Computed values

r2SCAN+rVV10 gives the (100) Cd$_{5}$S$_{2}$Se$_{2}$Te surface (space group I$\bar{4}$m2, No. 119) (8.6 Å thick layer) an electron affinity of 4.2 eV.
PBE0@PBE predicts that the (11$\bar{2}$0) YAlO$_{3}$ surface (space group R$\bar{3}$c, No. 167) (10.5 Å thick layer) has an electron affinity of 1.7 eV.
LAK predicts that the (010) SnGeTe$_{2}$ surface (space group Cm, No. 8) (6.4 Å thick layer) has an electron affinity of 4.0 eV.
DFT (LDA) predicts that the (001) pseudobrookite-type MgTi$_{2}$O$_{5}$ surface (5.1 Å thick layer) has an electron affinity of 3.7 eV.
DFT-PBE gives a sheet of Hf2TiSnS8 (space group Pm) (1 layer) an electron affinity of 5.9 eV.
DFT-PBE gives the (10$\bar{1}$1) BaCd$_{2}$Sb$_{2}$ surface (space group P$\bar{3}$m1, No. 164) (3.7 Å thick layer) an electron affinity of 3.3 eV.
hybrid DFT (HSE06) gives a (110) surface slab of InAs (with a thickness of about 13 Å) an electron affinity of 4.0 eV.
DFT-PBEsol gives a sheet of Ga6Te3Se2S (remark: doubtful) an electron affinity of 4.2 eV.
DFT (r2SCAN) gives the (010) surface of MgZnO2 (space group Pmc21) (11.2 Å film) an electron affinity of 3.0 eV.
DFT-PBEsol gives the (100) surface of LaBiOSe2 (space group P4/nmm) (8.2 Å film) an electron affinity of 4.2 eV.
WC predicts that the (11$\bar{2}$0) Zn$_{5}$SeTe$_{4}$ surface (space group R3m, No. 160) (8.5 Å thick layer) has an electron affinity of 3.4 eV.
DFT (r2SCAN) predicts that the (100) ZrO$_{2}$ surface (space group Pca2$_{1}$, No. 29) (10.6 Å thick layer) has an electron affinity of 3.2 eV. As measured, ZrO2 (phase not stated) has an electron affinity of 2.5 eV.